Simulation summary

At the transition-state theory on rev-vdW-DF2//r2SCAN+rVV10 level, H2 adsorbed on a-TiO₂ with chemisorbed Mo(NMe2)3 (OH: 4.1 nm⁻², bound through O, formed from Mo(NMe2)4 + O-H* with HNMe2 released) (1.46 nm² periodic slab model) (remark: not checked against measurements; one patch of a glass that a learned potential made; the precursor's own reaction is doubtful) shows a log10 of the rate coefficient for molecular desorption in s⁻¹ at 150 °C of 12.8, a log10 of the rate coefficient for molecular desorption in s⁻¹ at 250 °C of 12.8, a log10 of the rate coefficient for molecular desorption in s⁻¹ at 350 °C of 12.7 and a log10 of the rate coefficient for molecular desorption in s⁻¹ at 450 °C of 12.6.
According to r2SCAN+rVV10, MoCl5 adsorbed on bare Ta(110) surface (1.23 nm² periodic slab model) (remark: a lower, reacted state exists) has a minimum Mo(molecule)–Ta(surface) distance of 2.63 Å.